| compound | symmetry | method | formation energy from the elements [eV/atom] | observed |
|---|---|---|---|---|
| GeS2 (germanium disulfide) | #137 | r2SCAN+rVV10 | -0.37 | GeS2 (phase not stated): formation enthalpy = -125.4 kJ/mol (298 K) |